When a neutral Ti-on-Sb antisite in Hf3Ti7Ga3Sb3 [P-62m] (32-atom cell, from the pure elements) is calculated with r²SCAN+SOC (remark: doubtful: it includes the strain energy of another functional's geometry), the E_form is 1.95 eV.
We ran PET-MAD-S 1.6 (machine-learned potential) on a neutral Pd vacancy in Pd6Ga8Al [R-3] (30-atom cell, from the pure elements) and found that its E_form is 1.85 eV.
We ran HSE06 on a neutral S vacancy (site 1 of 2) in TiMo3S2Te6 [P3m1] (36-atom cell, from the pure elements) (remark: doubtful: it includes the strain energy of another functional's geometry) and found that its E_form is 2.88 eV.
When Siᵢ⁰ in Ge₂Si₅C₅ [P3m1] (pure-element reservoirs, 48-atom supercell) is calculated with r²SCAN (remark: doubtful), the E_form is 2.09 eV.
We ran TM on W(Mn)⁰ in WCrMn₄ [F-43m] (pure-element reservoirs, 24-atom supercell) (remark: doubtful: it includes the strain energy of another functional's geometry) and found that its E_form is 1.25 eV.
When v(Al)⁰ (next to 3 As and 1 Sb) in Al₃AsSb₂ [P6₃mc] (pure-element reservoirs, 48-atom supercell) is calculated with r²SCAN, the E_form is 3.46 eV.
We ran vdW-DF2 on a neutral Mg-on-Zn antisite (site 2 of 4) in Mg3Zn8Sn [P3m1] (36-atom cell, from the pure elements) (remark: doubtful: it includes the strain energy of another functional's geometry) and found that its E_form is 0.04 eV.
We ran BEEF-vdW on Va(Fe)⁰ (8-fold site) in VFe₄Al₃ [P4/mmm] (pure-element reservoirs, 32-atom supercell) (remark: doubtful: it includes the strain energy of another functional's geometry) and found that its E_form is 1.19 eV.
We ran MACE-MPA-0 (machine-learned potential) on Ta(V)⁰ in Ta₂V₃Ni [R-3m] (pure-element reservoirs, 24-atom supercell) and found that its E_form is 0.56 eV.
When Zn(Co)⁰ in spinel ZnCo₂O₄ (pure-element reservoirs, 28-atom supercell) is calculated with r²SCAN, the E_form is 0.81 eV.
When v(Cu)⁰ in CuHg₂GaSe₄ [I-42m] (pure-element reservoirs, 32-atom supercell) is calculated with r²SCAN+rVV10, the E_form is 0.64 eV.
When v(S)⁰ (site 2 of 4) in MgPb₆S₇ [P-1] (pure-element reservoirs, 28-atom supercell) is calculated with r²SCAN, the E_form is 2.45 eV.
We ran HSE06 on v(Ga)⁰ (6-fold site) in In₃Ga₃Se₈ [R-3m] (pure-element reservoirs, 28-atom supercell) (remark: doubtful: it includes the strain energy of another functional's geometry) and found that its E_form is -0.61 eV.
We ran MS-B86bl on Oᵢ⁰ in Mg₃Pd [P6₃cm] (Mg-rich limit, 24-atom supercell) (remark: doubtful: it includes the strain energy of another functional's geometry) and found that its E_form is -3.29 eV.
When v(O)⁰ (site 4 of 4) in Mn₃TeO₈ [P2] (pure-element reservoirs, 24-atom supercell) is calculated with r²SCAN (remark: doubtful: the cell's symmetry or starting geometry may have kept it from a lower structure), the E_form is 3.00 eV.
When a neutral He interstitial in ZrTaMo14 [Cmmm] (32-atom cell, from the pure elements) is calculated with r²SCAN, the E_form is 4.72 eV.
We ran HSE06 on a neutral Mg interstitial in Mg3Cd3S4Te2 [Cm] (36-atom cell, from the pure elements) (remark: doubtful: it includes the strain energy of another functional's geometry) and found that its E_form is 1.26 eV.
When Al(Ga)⁰ (site 2 of 5) in Ga₅Al₃Se₄S₄ [P3m1] (pure-element reservoirs, 48-atom supercell) is calculated with r²SCAN+D4 (remark: doubtful: it includes the strain energy of another functional's geometry), the E_form is -0.34 eV.
When v(Sn)⁰ (site 5 of 5) in Sn₅Ge₃Si₄ [P3m1] (pure-element reservoirs, 36-atom supercell) is calculated with HSE06 (remark: doubtful: it includes the strain energy of another functional's geometry), the E_form is 0.61 eV.
We ran PET-MAD-S 1.6 (machine-learned potential) on v(Ga)⁰ (site 6 of 8) in Ga₈As₃Sb₅ [P1] (pure-element reservoirs, 32-atom supercell) and found that its E_form is 2.68 eV.
When v(C)⁰ (next to 1 Mo, 3 Ti and 2 W) in WTi₃Mo₂C₆ [C2/m] (pure-element reservoirs, 36-atom supercell) is calculated with HSE06 (remark: doubtful: it includes the strain energy of another functional's geometry), the E_form is -0.03 eV.
We ran HSE06 on W(Mo)⁰ (site 3 of 3) in W₇Mo₅ [Cmmm] (W-rich limit, 24-atom supercell) (remark: doubtful: it includes the strain energy of another functional's geometry) and found that its E_form is -0.01 eV.
When v(Au)⁰ (7-fold site) in Mg₄Au₃Bi [R-3m] (pure-element reservoirs, 32-atom supercell) is calculated with vdW-DF2 (remark: doubtful: it includes the strain energy of another functional's geometry), the E_form is 0.66 eV.
We ran SevenNet-l3i5 (machine-learned potential) on v(O)⁰ (next to 1 Ca and 3 In) in CaInO₂Cl [C2/m] (pure-element reservoirs, 30-atom supercell) and found that its E_form is 3.98 eV.
When Al(Ti)⁰ (site 1 of 2) in Ti₆CuAl [P-6m2] (pure-element reservoirs, 24-atom supercell) is calculated with LDA (remark: doubtful: it includes the strain energy of another functional's geometry), the E_form is -0.41 eV.
We ran HSE06 on v(Se)⁰ in MnNiSe₂O₈ [P-3m1] (pure-element reservoirs, 36-atom supercell) (remark: not the ground state; doubtful: it includes the strain energy of another functional's geometry) and found that its E_form is 9.82 eV.
We ran HSE06 on v(Au)⁰ (9-fold site) in Au₂Al [Cmc2₁] (Al-rich limit, 36-atom supercell) (remark: doubtful: it includes the strain energy of another functional's geometry) and found that its E_form is 0.37 eV.
We ran r²SCAN+D3(BJ) on v(As)⁰ (site 1 of 3) in TeAs₂ [P-3m1] (Te-rich limit, 63-atom supercell) (remark: doubtful) and found that its E_form is 1.43 eV.
When Ti(Ru)⁰ (next to 1 Nb and 7 Ti) in Ti₅NbRu₆ [Immm] (pure-element reservoirs, 24-atom supercell) is calculated with GGA-PBEsol, the E_form is 1.16 eV.
When a neutral N interstitial in Ta3Nb2N5 [P-6m2] (40-atom cell, from the pure elements) is calculated with mBEEF (remark: doubtful: it includes the strain energy of another functional's geometry), the E_form is 4.24 eV.
We ran GAM on v(Cs)⁰ in Cs₂NaMnH₆ [P-3m1] (pure-element reservoirs, 30-atom supercell) (remark: doubtful) and found that its E_form is 0.98 eV.
We ran r²SCAN on a neutral Au vacancy in La2AuZnSi2 [P-6m2] (24-atom cell, from the pure elements) and found that its E_form is 2.17 eV.